First-principles data

gas-phase reaction WCl5(OH) → WCl4(OH) + Cl; PBE0-D3(BJ); bond dissociation enthalpy at 298 K 211.5 kJ/mol; reaction entropy at 298 K and 1 bar 142 J/(mol K)
HfO₂(1̄11) (monoclinic, clean surface), C atom (in C4H12NSi; bonded to 3 H and C; one of 3 alike) of reacted SiH2(NHtBu)2 (split into C4H12NSi (on Hf and O) and C4H10N (on Hf)), coverage = 0.76/nm2; r2SCAN+rVV10 (remark: other products may be lower); shortest bond length C-H 1.09 Å; longest bond length C-H 1.10 Å; bond length C-C 1.53 Å; height above the adsorbate-free surface's top heavy atom 1.9 Å